Task: estimate the r2SCAN+rVV10 result for an O atom (bonded to P and In of the surface; one of 2 alike) of reacted O3 (split into 3 × O (on In and P)) on clean InP(110) slab (adsorbate coverage of 0.68 per nm²) (remark: other products may be lower).
Answer: O(adsorbate)-P(surface) bond distance 1.54 Å, O(adsorbate)-In(surface) bond distance 2.17 Å and vertical offset Δz from the highest non-H atom of the pre-adsorption surface -0.4 Å

Q: What does r2SCAN+rVV10 give for an O atom (bonded to P, and to Si of the surface) of intact adsorbed BuPO3H2 on dried amorphous SiO2, with strained, exposed Si and 1.4 free OH per nm² (coverage 0.69 per nm²) (remark: one small patch, and a learned potential made the glass; the surface is metastable, as it has a lower form; at best metastable, as a reacted form is lower)?
A: The length of the O–P bond is 1.54 Å, the O(adsorbate)-Si(surface) bond distance is 1.74 Å and the vertical offset Δz from the highest non-H atom of the pre-adsorption surface is 0.0 Å.